First-principles data

crystal & space group & system & functional & remark & result \\
\hline
ZrTaB$_{4}$ & P6/mmm, no. 191 & $\mathrm{Mo_{Zr}}$ defect, substituted fraction x = 1/4 & DFT-PBEsol & - & substitution energy 2.41 eV \\
SnGeSeTe & Pm, no. 6 & two-dimensional structure, number of layers: 1 & DFT (LDA) & doubtful & electron effective mass 1.55 electron masses \\
In$_{3}$GaScAlN$_{6}$ & Cm, no. 8 & - & MACE-MPA-0 (machine-learned potential) & - & shear modulus (Hill average) 56.61 GPa; Young's modulus (Hill average) 147.3 GPa; highest zone-centre vibration of the computed cell 649.7 cm⁻¹; energy of mixing from In3GaAl2N6 and In3GaSc2N6 in the Cm structure 12.14 meV/atom; Poisson's ratio (Hill average) 0.301; longitudinal speed of sound in a polycrystal 5.961 km/s \\
BaNCSCl & P21/m & As substituting for C, 25% As & DFT-PBE & - & theoretical widest gap near the Fermi level 1.371 eV; theoretical gap between filled and empty levels 0.647 eV \\